Computed values

PBE0-D3(BJ) run on gas-phase reaction SI → S + I (remark: spin-orbit coupling is treated only roughly) finished: S-I bond length to the leaving ligand in the reactant = 2.298 Å, total Wiberg-Mayer bond order to the dissociating ligand = 1.34, relaxed bond stiffness (inverse compliance) of the bond being cleaved = 263 N/m, net Bader charge on the leaving group in the reactant = 0.20 e, unrelaxed electronic dissociation energy = 247 kJ mol⁻¹